Calculated properties

[RPBE//rev-vdW-DF2] CH3O on Mo(321) precovered with 1.2 ethylbenzene molecules per nm², 1.67 nm² cell, PhEt: ethylbenzene (remark: the same calculation in rev-vdW-DF2 missed its lab check on clean surfaces; the clean surface's cell may differ in width): change in adsorbate binding energy from the clean surface (positive = weakened, negative = strengthened) = 0.10 eV
[r2SCAN+rVV10 on r2SCAN geometries] fluorinated (-111)-oriented surface of monoclinic-phase HfO2 with fluorine at 18.3 atoms per square nanometre, one impact of a neutral 25 eV Ar atom, incident at 75° from the normal, on a line that passes 0.66 Å from F 1.8 Å above the top and 1.29 Å from F 1.0 Å above the top, slab at 0 K (remark: not checked against measurements; one trajectory, not a mean; too near zero to tell its sign): net impact-induced energy change after slab relaxation, counting departed species at rest and taking the unimpacted slab plus free projectile as zero = 0.40 eV
[DFT (r2SCAN)] near-interface As dangling bond back-bonded to one Al, one Ga and one In in Al2O3/As-terminated In0.5Ga0.5As(001), 1.1 Å into the In0.5Ga0.5As from interface 1, the upper As-terminated (001) face of In0.5Ga0.5As against Al2O3, total charge 0, reaction: among the atoms of As-H + HF, a step that breaks As-H, Al-O and F-H and forms As-As, O-Al, O-Al, Al-O, Al-O and H-H (remark: one path at one site in one model; a more direct path may be much lower; an end point may not be fully relaxed; may include a change elsewhere in the stack; only H's modes are counted, with one too many at the saddle; not checked against measurements): forward-barrier shift from zero-point motion with hydrogen = -0.091 eV, zero-point energy correction to the forward activation energy, with deuterium = -0.064 eV, ZPVE correction to the reverse reaction barrier with H = -0.051 eV, change in reverse barrier height due to zero-point energy, D case = -0.036 eV, ZPE correction to ΔE_rxn with ordinary hydrogen (protium) = -0.040 eV, zero-point vibrational energy (ZPVE) correction to the energy of reaction, deuterium case = -0.028 eV
[ωB97X-D3(BJ)] product complex of the gas-phase silylation Rh(EtCp)(cod) + SiH4 → Rh(SiH3)(cod) + EtCpH, singlet; EtCpH: 1-ethylcyclopentadiene, cod: 1,5-cyclooctadiene: distance between the Rh and C atoms whose bond is broken in the reaction = 2.15 angstrom, Mayer bond order of the Rh–C bond broken in the reaction = 2.23, distance between the H and Si atoms whose bond is broken in the reaction = 2.75 angstrom, Mayer bond order of the H–Si bond broken in the reaction = 0.00, r(Rh–Si) for the bond made in the reaction = 2.38 angstrom, Rh-Si Mayer bond order (bond formed by the reaction) = 0.81